Calculated properties

Within DFT-LDA, the indium scandium zinc oxide InScZnO4 [R3m] (at 8 GPa) is found to have a mh* (harmonic average over directions) of 1.812 mₑ.
Within DFT (PBE), ordered AlP0.25As0.75 [Cm] is found to have a mh* (harmonic average over directions) of 0.257 mₑ, a GH of 41.58 GPa, an E_Hill of 104.4 GPa, a Voigt-Reuss-Hill Poisson ratio ν_VRH of 0.255 and an estimated Vickers hardness (empirical correlation) of 6.279 GPa.
the calcium magnesium antimonide CaMg2Sb2 [P-3m1] was studied in GLLB-SC, where its mh* (harmonic average over directions) equals 0.264 mₑ.
Within r2SCAN meta-GGA, ordered PbHf0.5Zr0.5O3 [Fm-3m] (on the lattice of Pb2HfTiO6) is found to have a mh* (harmonic average over directions) of 0.449 mₑ.
Within DFT (PBEsol), the aluminum antimonide AlSb (+2.4% biaxial strain in the (111) plane, other dimensions held) is found to have a mh* (harmonic average over directions) of 0.151 mₑ, an elastic strain energy of 13.00 meV/atom and a mean in-plane normal stress in the tension-positive convention of 2.845 GPa. In experiments on unstrained AlSb (zincblende, F-43m), the hole mass is 0.4 m_e (300 K).
SiPCl [P1] (-1.6% uniaxial strain along [001]) was studied in PBE+D3(BJ) (remark: doubtful: it relaxed to a cell whose proportions differ from the given one's by over 8%), where its mh* (harmonic average over directions) equals 0.354 mₑ, its elastic strain energy equals 2.151 meV/atom and its σ (uniaxial, tension positive) equals -1.612 GPa.
CdZn2Se3 [P3m1] (+0.5% uniaxial strain along [11-20]) was studied in GLLB-SC, where its mh* (harmonic average over directions) equals 0.350 mₑ.
the lead mercury telluride Pb3HgTe4 [R3m] was studied in r2SCAN meta-GGA, where its mh* (harmonic average over directions) equals 0.447 mₑ.